[SevenNet-0 (machine-learned potential)] tetragonal BaVNiSb₂ (I-4m2): enthalpy of formation = -0.45 eV atom⁻¹
[r2SCAN] tetragonal Zn₂IBr₃ (P-4m2): electronic DOS in a window of about ±0.2 eV centered on the Fermi energy = 0.123 states/eV per atom
[PBEsol] Hg2Cd4SeTe5 (P3m1): bulk modulus = 42 GPa
[r2SCAN] tetragonal Y₃TiRu₄ (P4/mmm): crystallographic density Dx = 8.237 g/cm^3, mean nearest-neighbour distance = 2.829 Å, unit cell dimension a = 3.284 Å, c-axis lattice parameter = 13.44 Å, avg. NN distance at the Ti site (8 neighbors) = 2.726 Å
[PET-OMAD-S (machine-learned potential)] triclinic In₄AlGaAs₄Sb₂ (P1): longitudinal sound speed in the polycrystalline material = 3.980 km s⁻¹, transverse acoustic velocity vT in polycrystalline form = 2.155 km s⁻¹, ΘD (elastic) = 235.2 K
[PBE0] tetragonal TiSnO₄ (I-4m2): theoretical electronic band gap = 4.78 eV
[CHGNet 0.3.0 (machine-learned potential)] CaYIrRh3 (R3m), +2.4% shear strain between [0001] and [1-100] (remark: without LO-TO splitting): ω_max(Γ) = 196 cm⁻¹
[r2SCAN] orthorhombic In₆PSb₅ (C222), at 1.5 GPa (remark: without LO-TO splitting): ω_max(Γ) = 298 cm⁻¹
[HSE06] K2TiRuO6 (Fm-3m): isotropic Poisson ratio (VRH) = 0.246, longitudinal sound speed in the polycrystalline material = 8.579 km s⁻¹, transverse acoustic velocity vT in polycrystalline form = 4.982 km s⁻¹, ΘD (elastic) = 729.3 K
[PET-MAD-S 1.6 (machine-learned potential)] orthorhombic CsPH₂ (Imm2): V/N = 26.4 Å³/atom
[PBEsol] tetragonal MgLaGe₂ (P4/mmm): V/N = 22.2 Å³/atom
[MACE-MPA-0 (machine-learned potential)] hexagonal Zn₂CoSn (P6₃/mmc) (remark: without LO-TO splitting): ω_max(Γ) = 239 cm⁻¹
[r2SCAN+rVV10] monoclinic W₂Ti₂Te₅Se₃ (Pm): V/N = 24.8 Å³/atom
[PBEsol] monoclinic Cs₃KAu₂As₂ (Pm) (remark: doubtful): orientationally averaged electronic relative permittivity εr,∞ = 7.533, mean long-wavelength refractive index = 2.745
[PBEsol] AlGeO3 (P-31m) (remark: without LO-TO splitting): ω_max(Γ) = 791 cm⁻¹
[r2SCAN] trigonal Al₅BN₆ (P31m): V/N = 9.6 Å³/atom
[r2SCAN+D3(BJ)] monoclinic Hf₂ZrSSe₅ (Cm), -1% biaxial strain in the (001) plane: lowest Γ-point phonon frequency excluding acoustic modes (imaginary reported as negative) = 58.20 cm⁻¹
[HSE06] trigonal LaYCu₂Ge₂ (P-3m1): V/N = 20.6 Å³/atom
[r2SCAN] tetragonal Cd₈SeTe₇ (P-42m): reciprocal of the direction-averaged inverse hole effective mass = 0.210 m_e
[HSE06] tetragonal MgGeP₂ (I-42d), +1% biaxial strain in the (100) plane: V/N = 22.3 Å³/atom
[r2SCAN] tetragonal Ca₃CuAg₂ (P4/mmm): V/N = 24.0 Å³/atom
[r2SCAN] orthorhombic Mg₂Cd₂ZnSe₅ (Imm2): electron effective mass m* = 0.16 m_e
[r2SCAN+SOC] cubic FrAsN₂ (Fd-3m): theoretical electronic band gap = 0.00 eV
[evGW@r2SCAN] orthorhombic RbSc₂Cl₇ (Cmmm): theoretical direct band gap = 6.556 eV